Computed values

Within ωB97M-V without VV10//ωB97X-D3(BJ), gaseous LaCp3 (name: tris(cyclopentadienyl)lanthanum) (remark: not checked against measurements) is found to have a mean static electronic polarizability of 29.3 Å³.

gaseous HfCl2I (name: dichloroiodohafnium) was studied in ωB97M-V without VV10//ωB97X-D3(BJ) (remark: not checked against measurements), where its mean static electronic polarizability equals 15.6 Å³.

Within ωB97M-V without VV10//ωB97X-D3(BJ), gaseous CoCl(tmeda) (name: chloro(tetramethylethylenediamine)cobalt) (remark: not checked against measurements) is found to have a mean static electronic polarizability of 20.0 Å³.

Within ωB97M-V without VV10//ωB97X-D3(BJ), gaseous Sc(SH)3 (name: tris(sulfanyl)scandium) (remark: not checked against measurements) is found to have a mean static electronic polarizability of 15.5 Å³.

gaseous Au(CO) (name: carbonylgold) was studied in ωB97M-V without VV10//ωB97X-D3(BJ) (remark: not checked against measurements), where its mean static electronic polarizability equals 9.01 Å³.

Within ωB97M-V without VV10//ωB97X-D3(BJ), gaseous SnS2 (name: tin disulfide) (remark: not checked against measurements) is found to have a mean static electronic polarizability of 12.7 Å³.

Within ωB97M-V without VV10//ωB97X-D3(BJ), gaseous SrO (name: strontium monoxide) (remark: not checked against measurements) is found to have a mean static electronic polarizability of 7.07 Å³.

Within ωB97M-V without VV10//ωB97X-D3(BJ), gaseous TaF4(NCO) (name: tetrafluoro(isocyanato)tantalum) (remark: not checked against measurements) is found to have a mean static electronic polarizability of 9.40 Å³.

gaseous GaCl(NEtMe) (name: chloro(ethylmethylamido)gallium) was studied in ωB97M-V without VV10//ωB97X-D3(BJ) (remark: not checked against measurements), where its mean static electronic polarizability equals 14.1 Å³.

Within ωB97M-V without VV10//ωB97X-D3(BJ), gaseous TaCl4(NEtMe) (name: tetrachloro(ethylmethylamido)tantalum) (remark: not checked against measurements) is found to have a mean static electronic polarizability of 22.0 Å³.

Within ωB97M-V without VV10//ωB97X-D3(BJ), gaseous SbH (name: antimony monohydride) (remark: not checked against measurements) is found to have a mean static electronic polarizability of 6.81 Å³.

gaseous AlH(NEtMe) (name: (ethylmethylamido)hydridoaluminium) was studied in ωB97M-V without VV10//ωB97X-D3(BJ) (remark: not checked against measurements), where its mean static electronic polarizability equals 12.9 Å³.

gaseous PdCp (name: (cyclopentadienyl)palladium) was studied in ωB97M-V without VV10//ωB97X-D3(BJ) (remark: not checked against measurements; a structure keeps a stray imaginary mode), where its mean static electronic polarizability equals 12.6 Å³.

Within ωB97M-V without VV10//ωB97X-D3(BJ), gaseous SiS2 (name: silicon disulfide) (remark: not checked against measurements) is found to have a mean static electronic polarizability of 10.3 Å³.

gaseous WCl4(NH2) (name: amidotetrachlorotungsten) was studied in ωB97M-V without VV10//ωB97X-D3(BJ) (remark: not checked against measurements), where its mean static electronic polarizability equals 17.3 Å³.

Within ωB97M-V without VV10//ωB97X-D3(BJ), gaseous CoCp(OH2) (name: aqua(cyclopentadienyl)cobalt) (remark: not checked against measurements) is found to have a mean static electronic polarizability of 13.1 Å³.